Relaxed structures from a DFT study of a Si dangling bond (backed by three Si, a centre of the Pb family) near the interface of SiO2 on Si(001)

They can include metastable forms and reference structures, such as a clean host or a free molecule. Learned potentials proposed many of the starting structures, and made any amorphous part.

A reaction's end (FH7O86Si166), relaxed in r2SCAN:
260
Lattice="12.1738 0 0 0 12.1738 0 -0.3008 0.1299 29.8115" pbc="T T T"
O 0.972 8.325 0
O 5.977 6.072 0.1
Si 9.366 11.25 0.106
O 3.811 1.388 0.21
Si 2.467 8.945 0.405
Si 2.262 0.923 0.541
O 10.424 10.09 0.474
Si 4.489 5.552 0.634
Si 11.732 7.677 0.631
Si 7.121 10.567 0.625
Si 5.291 1.92 0.695
Si 11.912 3.91 0.727
Si 7.464 6.619 0.672
Si 9.564 3.284 0.888
O 9.885 0.306 1.008
Si 2.327 10.981 1.679
Si 3.523 7.338 1.824
Si 6.118 0.08 1.92
Si 1.119 2.437 1.948
Si 7.207 8.592 1.93
Si 10.912 9.433 1.92
Si 8.418 4.966 2.032
Si 12.106 5.868 1.981
Si 4.825 3.737 2.066
Si 9.666 1.396 2.214
Si 4.177 11.563 3.143
Si 5.329 8.012 3.239
Si 0.519 10.419 3.161
Si 2.922 3.144 3.313
Si 1.768 6.642 3.259
Si 9.044 9.097 3.327
Si 7.808 0.692 3.429
Si 11.585 1.786 3.447
Si 6.646 4.287 3.407
Si 10.251 5.557 3.384
Si 1.128 8.553 4.541
Si 3.549 1.224 4.559
Si 5.997 6.182 4.639
Si 4.755 9.808 4.626
Si 10.879 3.682 4.692
Si 2.368 4.921 4.722
Si 8.445 10.965 4.666
Si -0.045 12.113 4.72
Si 7.208 2.485 4.784
Si 9.655 7.347 4.757
Si 1.783 0.615 6.015
Si 5.334 1.84 6.017
Si 0.523 4.312 6.045
Si 4.205 5.535 6.037
Si 11.524 7.976 6.018
Si 2.933 9.162 5.97
Si 6.597 10.375 6.008
Si 10.264 11.562 6.044
Si 9.066 3.077 6.076
Si 7.804 6.741 6.056
Si 9.671 1.234 7.396
Si 1.145 2.461 7.366
Si 4.779 3.683 7.379
Si 8.43 4.908 7.41
Si -0.071 6.142 7.39
Si 3.571 7.361 7.376
Si 7.205 8.566 7.405
Si 10.88 9.761 7.417
Si 2.36 10.973 7.378
Si 5.989 12.201 7.375
Si 7.823 0.645 8.733
Si 11.496 1.865 8.74
Si 2.959 3.086 8.737
Si 10.27 5.529 8.746
Si 1.757 6.734 8.746
Si 4.175 11.581 8.744
Si 6.601 4.279 8.756
Si 5.391 7.947 8.767
Si 9.04 9.153 8.769
Si 0.533 10.402 8.754
Si -0.073 0.062 10.113
Si 3.566 1.255 10.089
Si 7.234 2.467 10.114
Si 10.897 3.7 10.104
Si 2.376 4.907 10.11
Si 5.989 6.101 10.132
Si 9.631 7.313 10.13
Si 1.127 8.558 10.09
Si 4.789 9.776 10.115
Si 8.433 11.005 10.102
Si 5.393 1.854 11.448
Si 11.473 7.939 11.444
Si 2.953 9.149 11.442
Si 1.75 0.67 11.476
Si 9.062 3.114 11.467
Si 0.569 4.287 11.467
Si 4.173 5.502 11.521
Si 7.814 6.686 11.513
Si 6.609 10.405 11.468
Si 10.259 11.64 11.451
Si 5.997 0.062 12.836
Si 9.679 1.31 12.821
Si -0.046 6.117 12.794
Si 7.185 8.555 12.795
Si 10.832 9.779 12.757
Si 2.339 10.974 12.768
Si 1.193 2.493 12.884
Si 4.813 3.646 12.855
Si 8.447 4.872 12.927
Si 3.535 7.357 12.852
Si 8.994 9.214 14.113
Si 0.5 10.338 14.079
Si 4.141 11.568 14.142
Si 7.832 0.764 14.169
Si 11.502 1.916 14.201
Si 10.36 5.525 14.191
Si 1.718 6.726 14.226
Si 5.37 7.983 14.18
Si 3.053 3.022 14.286
Si 6.585 4.222 14.295
Si 9.731 7.428 15.431
Si 8.369 11.076 15.434
Si -0.103 12.165 15.402
Si 5.986 6.162 15.506
Si 3.593 1.117 15.644
Si 10.944 3.721 15.634
Si 2.47 4.92 15.562
Si 1.054 8.567 15.555
Si 4.775 9.794 15.561
Si 7.168 2.397 15.779
Si 7.964 6.612 16.652
Si 10.28 11.459 16.715
Si 1.76 0.122 16.801
Si 2.827 9.377 16.83
Si 6.446 10.936 16.784
Si 8.931 3.571 16.9
Si 0.692 4.337 16.939
Si 11.259 8.489 16.887
Si 5.544 1.049 17.021
Si 4.246 5.618 16.98
O 8.37 5.098 17.119
O 10.738 9.982 17.259
O 2.309 10.844 17.328
O 0.421 5.8 17.604
F 4.599 4.244 17.768
H 10.037 0.181 17.877
O 7.856 7.633 17.919
O 1.21 0.786 18.183
O 1.065 3.375 18.209
O 3.06 8.456 18.183
O 6.901 10.171 18.18
O 9.319 3.145 18.438
O 11.379 7.878 18.397
H 6.607 4.029 18.644
Si 4.135 7.327 18.663
H 6.874 3.358 18.793
Si 7.034 8.687 18.819
Si 11.755 6.385 18.853
O 10.415 5.518 19.033
O 5.538 8.09 18.955
Si 1.575 2.091 19.05
Si 4.588 1.295 19.224
O 3.18 2.135 19.251
Si 9.727 4.186 19.623
O 4.292 11.951 19.776
O 3.734 6.713 20.134
O 0.49 6.389 20.169
O 7.832 8.817 20.214
O 5.556 2.037 20.286
O 0.796 1.97 20.464
O 10.814 3.448 20.524
O 8.465 4.665 20.481
H 2.106 11 20.649
O 6.098 5.721 20.787
O 10.589 0.887 21.127
O 7.995 1.461 21.066
O 8.732 11.141 21.136
Si 3.46 11.358 21.061
Si 11.551 2.2 21.201
H 2.425 8.038 21.166
Si 4.726 6.341 21.385
Si 6.554 2.005 21.549
Si 7.291 4.923 21.532
Si 8.124 9.697 21.54
Si 9.115 0.445 21.645
Si 0.567 6.95 21.679
O 4.198 10.05 21.668
O 1.751 8.033 21.853
O 11.334 7.648 22.049
O 6.737 3.513 22.106
O 3.412 0.326 22.21
O 5.088 7.678 22.207
O 4.027 5.216 22.307
O 6.721 9.827 22.321
O 9.195 9.017 22.52
O 0.776 5.659 22.634
Si 5.24 9.241 22.589
O 5.917 1.072 22.721
O 11.783 2.628 22.744
O 7.773 5.831 22.787
Si 4.37 1.118 23.235
O 3.914 2.663 23.179
O 9.972 4.556 23.211
Si 10.4 8.227 23.22
O 9.032 0.551 23.26
Si 3.891 4.215 23.574
Si 11.007 3.5 23.867
Si 8.963 5.64 23.868
O 9.757 7.024 24.104
Si 1.085 5.296 24.17
O 11.291 9.146 24.22
O 4.979 9.417 24.187
O 2.467 4.491 24.274
O 11.292 0.223 24.463
Si 9.847 0.931 24.593
O 4.252 0.436 24.705
O -0.08 4.317 24.742
O 5.054 4.503 24.672
O 10.106 2.515 24.773
O 1.153 6.66 25.018
O 1.697 11.986 24.966
O 4.798 7.042 25.131
O 8.4 5.106 25.276
Si 5.431 8.495 25.446
O 7.059 8.482 25.595
Si 0.218 12.148 25.608
Si 11.179 9.369 25.831
Si 3.083 12.267 25.771
O 9.05 0.433 25.884
Si 4.946 5.607 25.853
O 9.585 9.416 26.09
O -0.245 10.74 26.303
Si 1.121 7.367 26.468
O 2.261 8.517 26.499
O 0.309 1.31 26.564
O 11.864 8.122 26.626
Si 8.069 9.254 26.611
O 2.905 1.389 26.737
Si 7.748 5.065 26.745
O 6.28 5.737 26.746
O 3.303 10.999 26.743
O 3.675 5.232 26.759
O 7.45 10.739 26.811
O 4.819 8.969 26.873
O 7.454 3.542 27.179
Si 8.27 12.085 27.177
Si 3.324 9.469 27.255
Si 1.55 1.922 27.458
O 1.744 3.543 27.615
O 1.385 6.2 27.581
O 7.263 1.024 27.755
Si 2.476 4.998 27.806
O 8.728 5.862 27.768
O 8.166 8.46 28.014
Si 7.28 2.506 28.399
O 9.322 11.724 28.352
Si 8.738 7.146 28.79
O 3.026 9.366 28.845
O 1.263 1.207 28.886
H -0.16 4.281 29.131
O 5.887 2.607 29.236
H 6.032 10.481 29.193
O 8.557 2.788 29.345
O 3.16 5.154 29.269
O 10.268 7.421 29.319

A reaction's end (FH7O86Si166), relaxed in HSE06:
260
Lattice="12.1738 0 0 0 12.1738 0 -0.3008 0.1299 29.8115" pbc="T T T"
O 0.97 8.329 0.035
O 5.983 6.081 0.132
Si 9.372 11.262 0.134
O 3.818 1.376 0.253
Si 2.463 8.954 0.423
O 10.433 10.114 0.513
Si 2.267 0.921 0.571
Si 4.492 5.559 0.647
Si 5.297 1.913 0.724
Si 7.466 6.626 0.704
Si 11.73 7.685 0.661
Si 7.13 10.572 0.656
Si 11.909 3.913 0.766
Si 9.564 3.295 0.929
O 9.871 0.328 1.024
Si 2.328 10.981 1.707
Si 3.523 7.342 1.837
Si 10.915 9.44 1.948
Si 6.12 0.077 1.951
Si 1.119 2.437 1.973
Si 12.104 5.875 2.008
Si 7.208 8.597 1.958
Si 4.825 3.74 2.078
Si 8.417 4.975 2.064
Si 9.663 1.402 2.242
Si 0.522 10.419 3.187
Si 4.178 11.56 3.165
Si 2.924 3.147 3.328
Si 1.771 6.646 3.274
Si 5.326 8.014 3.255
Si 6.642 4.288 3.425
Si 10.252 5.562 3.408
Si 9.045 9.097 3.351
Si 7.808 0.691 3.455
Si 11.586 1.783 3.466
Si 3.548 1.225 4.57
Si 1.13 8.552 4.558
Si 4.752 9.807 4.643
Si 10.878 3.681 4.703
Si 2.368 4.922 4.733
Si 5.993 6.184 4.651
Si 8.445 10.964 4.685
Si -0.047 12.112 4.739
Si 7.204 2.487 4.801
Si 9.655 7.349 4.778
Si 1.783 0.616 6.024
Si 5.33 1.839 6.027
Si 4.204 5.535 6.047
Si 11.526 7.977 6.03
Si 2.931 9.161 5.984
Si 6.595 10.373 6.019
Si 9.065 3.078 6.085
Si 0.522 4.312 6.052
Si 7.799 6.741 6.066
Si 10.262 11.561 6.058
Si 9.667 1.234 7.401
Si 1.143 2.462 7.369
Si 4.776 3.682 7.384
Si 8.427 4.908 7.415
Si -0.073 6.14 7.395
Si 3.568 7.359 7.384
Si 7.202 8.564 7.412
Si 10.879 9.76 7.425
Si 2.358 10.972 7.384
Si 5.985 12.201 7.381
Si 7.819 0.645 8.734
Si 11.492 1.866 8.739
Si 2.955 3.085 8.738
Si 10.267 5.528 8.745
Si 1.753 6.731 8.746
Si 4.172 11.58 8.746
Si 6.598 4.277 8.757
Si 5.388 7.944 8.77
Si 9.037 9.15 8.77
Si 0.53 10.402 8.757
Si -0.077 0.064 10.107
Si 3.562 1.253 10.085
Si 7.229 2.466 10.111
Si 10.892 3.699 10.1
Si 2.371 4.904 10.107
Si 5.984 6.096 10.129
Si 9.626 7.31 10.125
Si 1.122 8.553 10.085
Si 4.783 9.774 10.111
Si 8.43 11.003 10.096
Si 5.387 1.853 11.442
Si 11.467 7.936 11.434
Si 2.948 9.142 11.431
Si 10.256 11.64 11.44
Si 1.744 0.67 11.468
Si 9.057 3.112 11.46
Si 0.562 4.284 11.459
Si 4.167 5.497 11.513
Si 7.811 6.679 11.504
Si 6.605 10.404 11.457
Si 10.831 9.779 12.739
Si 2.33 10.968 12.749
Si 5.995 0.06 12.821
Si 9.674 1.306 12.809
Si 4.805 3.644 12.847
Si -0.058 6.112 12.781
Si 3.529 7.351 12.839
Si 7.179 8.551 12.774
Si 1.187 2.491 12.873
Si 8.439 4.867 12.919
Si 8.99 9.216 14.081
Si 0.497 10.33 14.065
Si 4.135 11.558 14.112
Si 7.825 0.766 14.154
Si 11.497 1.909 14.186
Si 10.352 5.515 14.179
Si 1.708 6.716 14.204
Si 5.372 7.966 14.157
Si 3.04 3.031 14.274
Si 6.575 4.221 14.284
Si 9.716 7.43 15.395
Si 8.368 11.072 15.406
Si -0.109 12.157 15.385
Si 5.969 6.153 15.499
Si 1.05 8.555 15.534
Si 4.766 9.78 15.521
Si 3.577 1.107 15.603
Si 10.927 3.704 15.62
Si 2.46 4.929 15.553
Si 7.154 2.395 15.763
Si 7.955 6.614 16.624
Si 6.438 10.915 16.737
Si 10.276 11.443 16.692
Si 1.762 0.105 16.773
Si 2.83 9.361 16.803
Si 8.908 3.568 16.891
Si 0.68 4.322 16.914
Si 11.249 8.474 16.853
Si 5.526 1.016 16.965
Si 4.235 5.604 16.97
O 8.408 5.111 17.055
O 10.737 9.968 17.225
O 2.321 10.832 17.292
O 0.383 5.762 17.608
H 4.568 4.335 17.653
H 10.033 0.156 17.86
O 7.864 7.638 17.891
O 6.881 10.159 18.139
O 1.243 0.762 18.17
O 1.087 3.345 18.162
O 3.075 8.452 18.158
O 9.285 3.153 18.43
O 11.36 7.86 18.359
F 6.541 3.85 18.575
Si 4.14 7.312 18.632
Si 11.719 6.373 18.84
Si 7.032 8.681 18.786
O 5.546 8.067 18.921
Si 1.583 2.077 19.023
O 10.375 5.524 19.045
Si 4.582 1.256 19.177
O 3.197 2.129 19.232
H 6.213 3.212 19.189
Si 9.701 4.181 19.617
O 4.316 11.967 19.838
O 3.747 6.727 20.12
O 5.636 2.07 20.153
O 0.447 6.388 20.16
O 7.821 8.839 20.184
O 0.791 1.964 20.43
O 10.807 3.429 20.485
O 8.466 4.641 20.521
H 2.11 10.98 20.626
O 6.115 5.76 20.823
O 10.585 0.885 21.129
O 7.988 1.438 21.093
H 2.418 7.994 21.107
Si 3.438 11.369 21.092
Si 11.55 2.197 21.174
O 8.738 11.135 21.152
Si 4.726 6.367 21.38
Si 6.543 1.994 21.518
Si 7.284 4.921 21.549
Si 8.116 9.69 21.524
Si 9.123 0.433 21.663
Si 0.551 6.973 21.655
O 4.189 10.101 21.744
O 1.727 8.069 21.768
O 6.688 3.501 22.064
O 11.331 7.669 22.054
O 3.319 0.357 22.216
O 5.049 7.702 22.217
O 4.025 5.229 22.286
O 6.716 9.818 22.308
O 9.174 8.993 22.502
O 5.83 1.059 22.628
O 0.792 5.699 22.621
Si 5.238 9.253 22.616
O 11.789 2.636 22.712
O 7.758 5.779 22.835
Si 4.31 1.137 23.217
O 3.898 2.689 23.168
O 9.98 4.552 23.217
Si 10.383 8.226 23.218
O 9.048 0.546 23.276
Si 3.89 4.242 23.558
Si 11.026 3.499 23.849
Si 8.971 5.621 23.89
O 9.745 7.018 24.092
Si 1.092 5.321 24.151
O 11.256 9.148 24.228
O 5.011 9.416 24.217
O 2.476 4.526 24.26
O 11.304 0.224 24.486
Si 9.863 0.933 24.608
O 5.057 4.523 24.649
O 4.232 0.461 24.69
O -0.059 4.323 24.71
O 10.135 2.514 24.763
O 1.157 6.673 25.013
O 1.698 11.983 24.984
O 4.803 7.048 25.167
O 8.446 5.093 25.312
Si 5.441 8.497 25.483
O 7.063 8.488 25.645
Si 0.224 12.14 25.631
Si 11.177 9.359 25.84
Si 3.086 12.271 25.777
O 9.066 0.45 25.904
Si 4.957 5.599 25.854
O 9.592 9.402 26.128
O -0.243 10.728 26.307
Si 1.134 7.366 26.467
O 2.267 8.518 26.513
O 0.322 1.292 26.597
O 11.877 8.116 26.623
O 6.296 5.721 26.732
Si 8.078 9.26 26.651
O 3.318 10.999 26.736
O 2.912 1.383 26.752
Si 7.767 5.064 26.769
O 3.7 5.193 26.763
O 7.475 10.752 26.833
O 4.816 8.973 26.902
O 7.467 3.549 27.218
Si 8.293 12.097 27.199
Si 3.322 9.477 27.271
Si 1.563 1.914 27.482
O 1.757 3.535 27.637
O 1.411 6.189 27.564
O 7.289 1.036 27.776
Si 2.496 4.989 27.809
O 8.722 5.878 27.795
O 8.168 8.473 28.056
Si 7.292 2.511 28.433
O 9.333 11.731 28.379
Si 8.738 7.156 28.822
O 1.282 1.207 28.911
O 3.007 9.39 28.857
H -0.168 4.277 29.168
H 6.04 10.486 29.227
O 5.897 2.588 29.265
O 3.176 5.17 29.27
O 8.557 2.809 29.384
O 10.265 7.427 29.353

A reaction's end (FH7O86Si166), relaxed in HSE06:
260
Lattice="12.1738 0 0 0 12.1738 0 -0.3008 0.1299 29.8115" pbc="T T T"
O 0.973 8.331 0.034
O 5.984 6.078 0.133
Si 9.373 11.262 0.131
O 3.824 1.377 0.25
Si 2.466 8.957 0.421
O 10.436 10.115 0.511
Si 2.272 0.924 0.566
Si 5.303 1.916 0.72
Si 4.494 5.558 0.652
Si 7.47 6.622 0.697
Si 11.731 7.686 0.655
Si 7.132 10.569 0.654
Si 11.913 3.912 0.767
Si 9.568 3.295 0.928
O 9.871 0.328 1.021
Si 2.331 10.983 1.704
Si 3.526 7.344 1.836
Si 6.124 0.077 1.948
Si 10.917 9.439 1.945
Si 1.124 2.434 1.972
Si 12.108 5.876 2.004
Si 7.213 8.593 1.954
Si 4.829 3.738 2.08
Si 8.421 4.975 2.063
Si 9.665 1.401 2.24
Si 0.526 10.416 3.184
Si 4.183 11.558 3.163
Si 2.929 3.142 3.328
Si 1.774 6.643 3.272
Si 5.332 8.011 3.253
Si 9.049 9.093 3.348
Si 6.648 4.285 3.425
Si 10.257 5.559 3.406
Si 7.812 0.688 3.454
Si 11.59 1.779 3.463
Si 3.552 1.22 4.57
Si 1.134 8.548 4.556
Si 4.758 9.803 4.642
Si 10.883 3.677 4.701
Si 2.372 4.918 4.732
Si 5.997 6.18 4.651
Si 8.448 10.96 4.684
Si -0.043 12.107 4.737
Si 7.209 2.482 4.8
Si 9.659 7.345 4.776
Si 1.787 0.609 6.024
Si 5.335 1.833 6.027
Si 4.208 5.529 6.045
Si 11.531 7.971 6.029
Si 2.937 9.155 5.982
Si 6.6 10.366 6.02
Si 9.071 3.072 6.083
Si 0.527 4.304 6.051
Si 7.805 6.735 6.066
Si 10.266 11.554 6.057
Si 9.673 1.228 7.4
Si 1.147 2.453 7.369
Si 4.78 3.675 7.383
Si 8.433 4.901 7.414
Si -0.068 6.133 7.393
Si 3.572 7.352 7.382
Si 7.209 8.557 7.414
Si 10.884 9.754 7.424
Si 2.362 10.964 7.384
Si 5.989 12.193 7.381
Si 7.825 0.636 8.732
Si 11.498 1.856 8.741
Si 2.96 3.075 8.737
Si 10.274 5.518 8.745
Si 1.757 6.722 8.746
Si 4.176 11.571 8.747
Si 6.604 4.268 8.755
Si 5.393 7.935 8.767
Si 9.046 9.14 8.773
Si 0.535 10.393 8.758
Si -0.072 0.052 10.112
Si 3.564 1.244 10.087
Si 7.234 2.456 10.109
Si 10.899 3.689 10.101
Si 2.374 4.894 10.106
Si 5.989 6.087 10.126
Si 9.639 7.297 10.13
Si 1.125 8.544 10.085
Si 4.788 9.762 10.111
Si 8.437 10.995 10.094
Si 5.393 1.842 11.439
Si 11.481 7.918 11.445
Si 2.95 9.132 11.431
Si 10.26 11.625 11.445
Si 1.748 0.659 11.474
Si 9.063 3.099 11.456
Si 0.57 4.27 11.464
Si 4.172 5.487 11.51
Si 7.817 6.669 11.499
Si 6.611 10.395 11.452
Si 10.832 9.76 12.746
Si 9.681 1.295 12.809
Si 4.806 3.633 12.841
Si -0.034 6.094 12.797
Si 3.532 7.339 12.837
Si 7.19 8.543 12.768
Si 2.335 10.956 12.752
Si 5.999 12.221 12.818
Si 1.189 2.479 12.884
Si 8.443 4.855 12.91
Si 7.831 0.747 14.147
Si 5.373 7.977 14.14
Si 8.991 9.195 14.094
Si 0.5 10.315 14.062
Si 4.142 11.549 14.114
Si 11.496 1.899 14.197
Si 10.354 5.503 14.171
Si 1.739 6.688 14.232
Si 3.053 3.003 14.279
Si 6.577 4.212 14.272
Si 9.719 7.401 15.407
Si 8.376 11.06 15.41
Si -0.1 12.14 15.388
Si 5.986 6.166 15.465
Si 1.057 8.539 15.531
Si 4.781 9.778 15.522
Si 3.591 1.089 15.616
Si 10.92 3.708 15.624
Si 2.497 4.884 15.591
Si 7.145 2.379 15.741
Si 7.949 6.596 16.635
Si 6.449 10.92 16.747
Si 10.287 11.425 16.695
Si 1.771 0.079 16.779
Si 2.841 9.341 16.787
Si 8.882 3.553 16.871
Si 0.68 4.299 16.92
Si 11.256 8.452 16.85
Si 5.538 1.024 16.986
Si 4.313 5.578 16.991
O 8.294 5.066 17.095
O 10.744 9.946 17.222
O 2.335 10.805 17.288
O 0.422 5.738 17.632
F 4.829 4.25 17.764
H 10.044 0.134 17.866
O 7.853 7.622 17.899
O 1.042 3.28 18.139
O 3.082 8.402 18.121
O 6.902 10.155 18.14
O 1.23 0.713 18.175
O 9.213 3.109 18.413
O 11.347 7.824 18.352
Si 4.16 7.304 18.65
Si 11.701 6.337 18.831
Si 7.041 8.682 18.797
O 5.548 8.087 18.939
Si 1.568 2.035 19.019
O 10.363 5.462 18.97
Si 4.607 1.296 19.194
O 3.177 2.096 19.21
Si 9.668 4.144 19.582
O 4.344 11.979 19.82
O 3.744 6.741 20.137
O 5.608 2.097 20.185
O 0.374 6.355 20.184
O 7.831 8.832 20.194
O 0.76 1.924 20.417
O 8.417 4.636 20.447
O 10.769 3.402 20.461
H 1.961 4.509 20.469
H 2.571 4.099 20.564
H 2.126 11.019 20.606
O 6.102 5.759 20.791
O 10.571 0.871 21.139
O 7.985 1.462 21.094
H 2.403 7.963 21.082
O 8.718 11.146 21.132
Si 3.458 11.394 21.072
Si 11.528 2.182 21.164
Si 4.736 6.379 21.391
Si 6.533 2.024 21.505
Si 7.274 4.925 21.522
Si 8.108 9.706 21.527
Si 9.099 0.439 21.662
Si 0.514 6.989 21.658
O 1.692 8.085 21.717
O 4.179 10.108 21.733
O 6.703 3.521 22.086
O 11.305 7.699 22.056
O 3.346 0.376 22.203
O 5.071 7.719 22.21
O 4.06 5.259 22.329
O 6.706 9.845 22.301
O 9.161 9.031 22.527
O 0.772 5.734 22.642
Si 5.233 9.273 22.609
O 5.852 1.092 22.651
O 11.775 2.654 22.691
O 7.774 5.81 22.781
Si 4.327 1.155 23.216
O 3.893 2.704 23.179
O 9.976 4.573 23.207
Si 10.366 8.25 23.231
O 9.032 0.529 23.277
Si 3.893 4.252 23.581
Si 11.014 3.509 23.834
Si 8.957 5.64 23.869
O 9.729 7.035 24.096
Si 1.081 5.33 24.163
O 11.254 9.157 24.241
O 5.005 9.426 24.211
O 2.47 4.546 24.262
O 11.3 0.24 24.483
Si 9.851 0.937 24.599
O 4.23 0.469 24.686
O 10.114 2.522 24.738
O -0.068 4.319 24.705
O 5.049 4.518 24.687
O 1.137 6.672 25.041
O 1.692 11.998 24.981
O 4.81 7.055 25.164
O 8.405 5.11 25.283
Si 5.439 8.509 25.477
O 7.061 8.502 25.643
Si 0.22 12.157 25.628
Si 3.083 12.283 25.77
O 9.066 0.46 25.905
Si 4.95 5.615 25.871
Si 11.174 9.377 25.851
O 9.588 9.419 26.135
O -0.248 10.748 26.311
Si 1.123 7.376 26.488
O 2.261 8.524 26.52
O 0.318 1.308 26.596
O 11.87 8.136 26.643
O 2.909 1.394 26.748
Si 8.073 9.272 26.653
O 3.309 11.009 26.732
Si 7.76 5.077 26.756
O 3.684 5.233 26.777
O 6.287 5.734 26.755
O 7.468 10.764 26.836
O 4.812 8.984 26.895
O 7.472 3.56 27.212
Si 8.292 12.106 27.198
Si 3.318 9.488 27.268
Si 1.562 1.926 27.478
O 1.755 3.547 27.636
O 1.396 6.204 27.592
O 7.291 1.047 27.776
Si 2.485 5.004 27.822
O 8.73 5.891 27.769
O 8.165 8.481 28.056
Si 7.296 2.523 28.428
O 9.332 11.735 28.377
Si 8.739 7.158 28.81
O 1.285 1.216 28.908
O 3.01 9.399 28.856
H -0.165 4.273 29.168
H 6.042 10.484 29.226
O 5.902 2.599 29.264
O 3.17 5.168 29.282
O 10.265 7.429 29.349
O 8.561 2.819 29.379
